First-principles data

a free-standing (100) film of 8 cation layers cut from tetragonal (P42/nmc) HfO2, indexed on a 3.6 × 3.6 × 5.2 Å cell, with 5 H2O taken up on each face per 37 Å² cell
functional: r2SCAN+rVV10
remark: not checked against measurements; it may have no barrier to the lower form; only metastable
avg. cation Bader charge, cation layer no. 1 from surface, avg. of both faces: 2.67 e
avg. cation Bader charge, cation layer no. 2 from surface, avg. of both faces: 2.68 e
avg. cation Bader charge, cation layer no. 3 from surface, avg. of both faces: 2.68 e
avg. cation Bader charge, cation layer no. 4 from surface, avg. of both faces: 2.68 e

substitutional nitrogen impurity (N_O) in an amorphous oxide of In and Ga in the atomic ratio 1:2, site: O, original coordination: 4 Ga (1.88, 1.94, 2.03, 2.07 Å)
functional: r2SCAN
remark: a learned potential made the glass; not checked against measurements, and a related check on crystals missed; one site in one model
O vacancy filling energy relative to ½N2 (q = 0 empty, q = -1 filled, E_F at the CBM, negative if exothermic): 0.47 eV
O vacancy filling energy relative to ½N2 (q = +2 empty, q = -1 filled, E_F at the CBM, negative if exothermic): 0.42 eV

2H-aluminium nitride, substitutional La on the Al site (LaAl), direction-averaged value for charge-neutral defects
functional: HSE06 (partly with r2SCAN force constants) + T-matrix and Boltzmann transport
remark: the same calculation in r2SCAN missed its lab check; from a small supercell, whose images affect the defect strongly
phonon thermal conductivity at 300 K and a defect density of 1 × 10¹⁷ cm⁻³: 336 W/(m K)
lattice thermal conductivity κ_L (300 K, 1e18 defects/cm³): 314 W/(m K)
lattice thermal conductivity κ_l (300 K, 1e19 defects/cm³): 241 W/(m K)
κ_ph (T = 300 K, N_def = 1 × 10²⁰ cm⁻³): 107 W/(m K)
κ_L at 300 K with 1 × 10²¹ defects/cm³: 27.4 W/(m K)

interstitial C at an asymmetric Σ33 GB in bcc Mo, 33.6° (-2 -13 5)/(-3 -3 2), 76 sites prescreened with a machine-learned potential, this one at rank 32 from the most stable, 0.72 solute atoms per square nanometre
functional: PBEsol + Landauer transport
remark: the same calculation in r2SCAN missed its lab check on pure metals' clean boundaries
excess specific resistance relative to the clean boundary: 0.034 fΩ m²
Sharvin-corrected specific resistance: 0.847 fΩ m²
average electron reflection coefficient, incident from the (-2 -13 5) grain: 51.9 %
average electron reflection coefficient, incident from the (-3 -3 2) grain: 51.1 %
specific Landauer conductance (per unit area): 0.6084 ×10¹⁵ S/m²

non-crystalline Si3N4 with 4.3 surface NH2 and 4.3 surface NH per square nanometer, reaction N-H* + MoO2Cl2 → N-MoO2Cl* + HCl at a full inhibitor layer of pivalic acid (bound by tBuCOOH + NH2* → C5H9O2* + NH3; 3.4 per nm²), less one molecule per cell,, A = 1.16 nm², P = 10 Pa
functional: transition-state theory on optB88-vdW//r2SCAN+rVV10
remark: not checked against measurements; its edge-sharing tetrahedra may be unusually reactive; one patch of a glass that a learned potential made; the slab has a lower form; with estimated vibrations
k_B T² d ln k/dT for the reaction from the adsorbed state at 400 °C: 1.44 eV
log10 of the surface reaction rate constant relative to the adsorbed state, k in s⁻¹, T = 400 °C: 2.5
log10(k_−1/s⁻¹) for the reverse step at 400 °C: 11.4
lg of the reactive collision probability at the surface at 400 °C: -8.3

zirconium mononitride (ZrN) (space group Fm-3m, no. 225), vacancy-assisted Ru migration, at a N lattice site with a paired N vacancy, rich limits bounded by the pure elements or by spontaneously forming vacancies, no competing compounds included
functional: r2SCAN
remark: this method missed its lab check; diffusion in real samples may be far faster
diffusion activation energy at the equilibrium vacancy concentration under Zr-rich conditions: 3.10 eV
diffusion activation energy at the equilibrium vacancy concentration under N-rich conditions: 5.31 eV

amorphous InGaZnO4, O atom (bonded to 3 In and 1 Ga; 3.47 Å from the defect) at an O vacancy holding two H (charge +2; as one H on metal and a hydroxyl; the missing O was bonded to 2 In, 1 Ga and 1 Zn; nearest metals In at 2.0 Å, Zn at 2.1 Å, Ga at 2.3 Å, In at 2.8 Å and Zn at 3.2 Å)
functional: r2SCAN
remark: such values missed their lab check; a learned potential made the glass; the sign means little, as η is near 1
electric quadrupole coupling constant C_Q of the O-17 nucleus: -1.52 MHz
EFG asymmetry parameter η: 0.93

SiCl2OC(CH3)(CHC(CH3)(O)) adsorbed on Ru/Si-terminated CsCl-type RuSi(110)
functional: rev-vdW-DF2
net charge of the adsorbed species by Bader analysis: -0.31 e
adsorption-induced work function change at a coverage of one adsorbate per 1.7 nm²: -0.55 eV
largest harmonic frequency of the adsorbed species: 3061 1/cm

Ti2AlC (space group P63/mmc), Ag migration by the vacancy mechanism, on Al's site, paired with a vacancy of Al
functional: optB86b-vdW on r2SCAN geometries
remark: the same calculation in r2SCAN missed its lab check
activation energy for diffusion with a frozen-in vacancy concentration: 0.70 eV

4H-carborundum, defect pair of the Si vacancy and substitutional Mg on the Si site (VSi–MgSi), 4H polytype, charge state +1, S = 3/2, both on quasi-cubic Si sites, approximately C1 symmetry
functional: r2SCAN on HSE06 geometries
remark: such values missed their lab check; a state with opposed spins is lower; the ground state is unsure; not corrected for spin contamination; values under 150 MHz may be the supercell's
spin-spin dipolar zero-field splitting parameter D: -1107 MHz
magnitude of the zero-field splitting parameter E (spin-spin contribution only): 44 MHz

c-elemental silicon, defect pair of substitutional Al and substitutional Al (AlSi–AlSi), charge -1, spin 1/2, about D3d symmetry, nucleus: Si with 4 Si at 2.35 to 2.36 Å, 3.74 Å from the atom with the most spin, mean of 6 alike
functional: HSE06
remark: the isotropic part lacks core polarization
smallest-magnitude principal value of the ²⁹Si hyperfine tensor: -12.9 MHz
²⁹Si hyperfine parameter A_2 (principal values ordered by magnitude): -13.5 MHz
²⁹Si A-tensor eigenvalue of greatest magnitude: -23.5 MHz

ligand redistribution Hf(CH3O)4(g) + BH3(g) → HfH(CH3O)3(g) + BH2OCH3(g)
functional: collision-limit rate theory on CCSD(T)//ωB97X-D3(BJ)
remark: not checked against measurements; no saddle was found, and the real rate may be far lower; the pair may be trapped as a complex
common logarithm of an upper bound on the second-order rate coefficient in cm³ molecule⁻¹ s⁻¹ at 100 °C in the infinite-pressure limit: -9.8
common logarithm of an upper bound on the second-order rate coefficient in cm³ molecule⁻¹ s⁻¹ at 200 °C in the infinite-pressure limit: -9.5
common logarithm of an upper bound on the second-order rate coefficient in cm³ molecule⁻¹ s⁻¹ at 300 °C in the infinite-pressure limit: -9.3
common logarithm of an upper bound on the second-order rate coefficient in cm³ molecule⁻¹ s⁻¹ at 400 °C in the infinite-pressure limit: -9.2

polar orthorhombic ZrO2 (space group Pca2_1) with 12.5% of the cations replaced by Lu and 12.5% by Ta, zero stress, single Zr24Lu4Ta4O64 SQS, single domain, axis 1 ∥ long axis, axis 3 ∥ P (fluorite reference)
functional: r2SCAN
remark: not checked against measurements
piezoelectric coefficient e33: -1.57 C m⁻²
piezoelectric coefficient e31: -2.32 C m⁻²
piezoelectric coefficient e32: -1.88 C m⁻²
piezoelectric coefficient e15: -0.37 C m⁻²
piezoelectric coefficient e24: 0.73 C m⁻²

α-quartz SiO2 (space group P3221), vacancy of O next to a vacancy of O, charge -1, spin 1/2, about C2 symmetry, nucleus: O with 2 Si at 1.62 Å, 6.03 Å from the atom with the most spin, mean of 2 alike
functional: DD-PBE0 on HSE06 geometries
¹⁷O hyperfine coupling (A_xx + A_yy + A_zz)/3: -3.12 MHz
anisotropic part b of the ¹⁷O hyperfine interaction (A∥ = a_iso + 2b): -0.15 MHz
electric quadrupole interaction constant eQV_zz/h of O-17: -5.65 MHz
net spin within the atom's Voronoi cell: 0.001 electrons

*Ru(OH) → *Ru + *OH on Ru(10-11)
functional: rev-vdW-DF2
remark: this method missed its lab check
intrinsic activation energy of the surface step, from the adsorbed reactant: 0.77 eV

lutetium–hafnium neutral-atom pair in isolation, lowest potential curve found, separated-atom asymptote set to zero
functional: scalar-relativistic r2SCAN
remark: not checked against measurements
interatomic potential energy U(r) at r = 0.9 Å: 427.1 eV
interatomic potential energy U(r) at r = 1 Å: 252.8 eV